Simulation summary

Formula, Symmetry, Functional, net magnetization [μB/atom]
KNaSe, "Pnma, #62", r2SCAN+rVV10, 0.00
BaTa₂O₆, "Fm-3m, #225", DFT (r2SCAN), 0.00
Mn6CoRu, Cmmm, DFT (r2SCAN), 1.11
Mg2MnNb2O8, C2/c, r2SCAN+U, 0.00